Calculated properties

Crystal, Symmetry, Case, Theory, AMSET input static dielectric constant ε_0, Effective energy of the polar optical phonons [meV]
LiMoO2, P-1, "temperature: 900, bands: hse06, carriers: holes, doping: 19", phonons at Γ and the response to a field (r2SCAN), 18.4, 67